Calculated properties

H interstitial at the Al-terminated θ-CuAl₂(001)–N-terminated WC-type TaN(0001) coincidence interphase boundary, 1 solute per 1.08 nm², 3:15 surface unit cell match, twist angle 15°, TaN strain 0.1% and -3.7%
functional: r²SCAN
remark: not checked against measurements; an idealized interface, with no sites tried inside the TaN
minimum segregation energy over all sites, referenced to an interstitial site in bulk CuAl₂ (negative = attractive): -0.54 eV